| Compound | Method | Remark | Thermopower at 300 K [μV K⁻¹] |
|---|---|---|---|
| W$_{51}$Ti$_{49}$ metallic glass | r2SCAN | a learned potential made the glass; some cells are partly ordered; not converged | 2.4 |
| Zr$_{68}$Si$_{32}$ metallic glass | r2SCAN | a learned potential made the glass; not converged | 0.8 |